Calculated properties

Compound; Space group; Case; Functional; Remark; Result
near-interface Si dangling bond backed by three O, SiO2 on Si0.75Ge0.25(001) strained to Si; -; 3.6 Å into the amorphous SiO2 from interface 2, total charge 0, reaction: Si-H + H2O → Si-OH + H2; RPBE; "one path at one site in one model; the products have a lower arrangement; not checked against measurements"; "reverse activation energy 1.80 eV; energy of reaction (final minus initial state) -0.39 eV"
amorphous SiO2 with a methylated surface, used as a model of SiOCH, having 2.8 Si-CH3 and 1.4 OH per square nanometer; -; trimethylamine adsorbed, 1.45 nm² supercell; transition-state theory on rev-vdW-DF2//r²SCAN+rVV10; "not checked against measurements; one patch of a glass that a learned potential made; the slab may have a lower form"; "Arrhenius desorption activation energy of the intact molecule at 250 °C 0.68 eV; base-10 logarithm of the rate constant for desorption of the intact molecule in s⁻¹ at 150 °C 8.1; base-10 logarithm of the rate constant for desorption of the intact molecule in s⁻¹ at 250 °C 9.6; base-10 logarithm of the rate constant for desorption of the intact molecule in s⁻¹ at 350 °C 10.7; base-10 logarithm of the rate constant for desorption of the intact molecule in s⁻¹ at 450 °C 11.4"
Ir1 Si1; Pnma; N at an interstitial site, p(N2) = 1 bar, compound formation neglected; PBEsol on rescaled r²SCAN geometries; not checked against measurements; "log₁₀ solubility of N (N/host atomic ratio) at 100 °C -27.5; log₁₀ solubility of N (N/host atomic ratio) at 400 °C -17.4; log₁₀ solubility of N (N/host atomic ratio) at 800 °C -12.8"
amorphous indium gallium zinc oxide with an atomic ratio of In:Ga:Zn = 2:1:2; -; "O atom (of a hydroxyl; neighbours Zn at 2.09 Å (which has 4 O), In at 2.19 Å (6 O), In at 2.20 Å (6 O); H at 0.998 Å; 1.0 Å from the defect) at interstitial H (charge +1; as a hydroxyl; nearest metals In at 2.6 Å, Zn at 2.7 Å, In at 2.7 Å, In at 2.7 Å and In at 2.8 Å)"; r²SCAN; "not checked against measurements; a learned potential made the glass; without the cell's charged background, about 0.2 eV higher per unit of positive charge; with the core hole its sign may differ"; "O 1s XPS binding energy shift (initial-state approximation) referenced to the mean of all O sites in the defect-free film 0.57 eV; O 1s binding energy shift without final-state effects, relative to the same atom in the absence of the defect 1.39 eV"
amorphous In-Ga oxide (In:Ga = 1:5); -; "O atom (bonded to 3 Ga; 3.37 Å from the defect) at an O vacancy (charge +2; the missing O was bonded to 3 Ga; nearest metals Ga at 2.0 Å, Ga at 2.1 Å, Ga at 2.5 Å, In at 3.0 Å and Ga at 3.3 Å)"; r²SCAN; "not checked against measurements; a learned potential made the glass; without the cell's charged background, about 0.2 eV higher per unit of positive charge; with the core hole its sign may differ"; "O 1s XPS binding energy shift (initial-state approximation) referenced to the mean of all O sites in the defect-free film 0.12 eV; O 1s binding energy shift without final-state effects, relative to the same atom in the absence of the defect -0.24 eV"
H* + W(CH3)6* → CH4* + W(CH3)5* on Si-terminated tetragonal WSi2(112); -; -; r²SCAN+rVV10//rev-vdW-DF2; this method puts whole depositions too far uphill; ΔE_r (each adsorbed species calculated separately) -1.18 eV
amorphous In-Ga-Zn oxide (In:Ga:Zn = 10:1:1); -; "O atom (bonded to 3 In; 3.34 Å from the defect) at interstitial H (charge -1; as a hydroxyl; nearest metals In at 2.6 Å, Zn at 2.6 Å, In at 2.7 Å, In at 2.8 Å and Zn at 2.9 Å)"; r²SCAN; "such values missed their lab check; a learned potential made the glass; it may ionize in a larger cell; metals trap two of the electrons, and in HSE06 such forms are almost never as stable as charge +1"; "C_Q (e²qQ/h) of ¹⁷O 4.24 MHz; quadrupole asymmetry parameter η 0.27"
gaseous Al(CH3)2F; -; N2 bath gas at 100 Pa, reactant at 10 Pa; unimolecular rate theory on r²SCAN-D4//PBE0-D3(BJ); the same calculation in ωB97M-V missed its lab check on main-group rates; "upper-limit log10 k_tot (k_tot in s⁻¹), single-step unimolecular dissociation, all channels, 100 °C -27.3; upper-limit log10 k_tot (k_tot in s⁻¹), single-step unimolecular dissociation, all channels, 200 °C -17.7; upper-limit log10 k_tot (k_tot in s⁻¹), single-step unimolecular dissociation, all channels, 300 °C -11.5; upper-limit log10 k_tot (k_tot in s⁻¹), single-step unimolecular dissociation, all channels, 400 °C -7.1; temperature at which the upper bound on the total single-step unimolecular decomposition rate constant reaches 0.01 s⁻¹ 580 °C"
anatase TiO2 co-doped with 1 Al and 1 Ta on Ti sites per 8 formula units; -; space group P-42m, lowest-energy configuration sampled, fully relaxed at zero pressure; DD-PBE0 on r²SCAN+rVV10 geometries; not checked against measurements; calculated band gap 3.6 eV
surface reaction CHC(C)O_ads → CCO_ads + CH_ads over Ir(211); -; -; optB88-vdW//rev-vdW-DF2; not checked against measurements; ΔE_r (each adsorbed species calculated separately) 0.04 eV
Si(111), with one H on each top Si atom; -; etch step (*Si)3Si(OH) + H2O(g) + H2O(g) → (*Si)2Si(OH)2 + *SiH + H2O(g) (H2O breaking the Si-Si back bond, with a second H2O as the proton's relay), 1.15 nm² cell; RPBE//r²SCAN+rVV10; not checked against measurements; "pre-reaction coadsorption energy of the two molecules (negative values indicate binding) -0.36 eV; net energy change from isolated reactants to isolated products 0.54 eV; rxn energy (sep. reactants → sep. products, best site found) 0.46 eV; energy change on forming the adsorbed products from the separated reactants 0.49 eV; desorption energy E_des of the volatile product 0.05 eV"
Si32P4O74 model of phosphosilicate glass with one phosphorus atom per eight silicon atoms; -; one NO molecule, at rest in the deepest energy well of a single cell, centered 2.89 Å from the closest atom of the undisturbed matrix, with a closest contact of 2.70 Å between N and O; r²SCAN+rVV10; "the glass is a bond-switching model; the search can miss sites where the gas takes an electron or reacts"; "highest harmonic vibrational wavenumber of the guest in the rigid glass 1970 cm-1; 2nd largest harmonic wavenumber of the guest species with the host immobilized 210 cm-1; 3rd highest harmonic frequency from the guest-only partial Hessian 130 cm-1; harmonic wavenumber ν̃ of the 4th highest guest mode in a rigid glass matrix 110 cm-1; harmonic wavenumber ν̃ of the 5th highest guest mode in a rigid glass matrix 100 cm-1; harmonic wavenumber ν̃ of the 6th highest guest mode in a rigid glass matrix 60 cm-1"
hydrogenation of the surface acac ligand to Hacac* by HCOOH*, leaving HCOO*, on Mo(111); -; Hacac: acetylacetone (enol), acac: acetylacetonate; harmonic transition-state theory on r²SCAN+rVV10//rev-vdW-DF2; the same calculation in rev-vdW-DF2 missed its lab check on barriers; "log10 of the forward rate coefficient in s⁻¹ per surface site at 200 °C, for unit coverages of the reactants 5.0; log10 of the forward rate coefficient in s⁻¹ per surface site at 300 °C, for unit coverages of the reactants 6.3; log10 of the forward rate coefficient in s⁻¹ per surface site at 400 °C, for unit coverages of the reactants 7.2; log10 of the reverse rate constant in s⁻¹ at 300 °C, per site at unit coverages 6.4"
amorphous Al2O3 film surface with an areal OH density of 7.2/nm²; -; "reaction [C6H13S]* + MoO2Cl2 → Cl* + [C6H13S]MoO2Cl at a full inhibitor layer of hexanethiol (bound by HexSH + OH* → C6H13S* + H2O; 4.5 per nm²), less one molecule per cell,, 1.11 nm² supercell"; r²SCAN+rVV10; "not checked against measurements; one patch of a glass that a learned potential made; the separated products may be too high; the slab has a lower form"; E(separated products) − E(separated reactants) 0.32 eV
the gas-phase abstraction SiHCl3 + Cl → SiCl3 + HCl; -; -; PW6B95-D3(BJ)//ωB97X-D3(BJ); the same calculation in ωB97M-V missed its lab check on activation energies; 298 K activation enthalpy for the doublet channel measured from the separated-reactant asymptote -5.4 kJ/mol
O(2×2)/Ru(0001) (θ = 0.25 ML, hcp hollow); -; reaction RuCp2 → C10H9Ru* + H* (dissociative adsorption), 1.01 nm² surface cell; r²SCAN+rVV10; not checked against measurements; "adsorption energy of the reactant before it reacts (negative values mean binding) -1.09 eV; reaction energy with the separated reactants as the zero of energy, to the product -0.90 eV; reaction energy for the lowest-energy site found, from separated reactants to product -1.28 eV"